DFT results

Compound; System; Functional; Remark; ⁷¹Ga QCC (C_Q) [MHz]
low-density a-InGaZnO4 (ρ = 4.75 g/cm³); "Ga atom (bonded to 4 O; 3.25 Å from the defect) at an O vacancy holding one H (charge +1; as H on metal; the missing O was bonded to 2 In and 1 Ga; nearest metals Ga at 1.8 Å, In at 2.3 Å, In at 2.4 Å, Ga at 3.3 Å and Zn at 3.4 Å)"; LAK on r2SCAN geometries; "such values missed their lab check; a learned potential made the glass; the sign means little, as η is near 1"; -14.2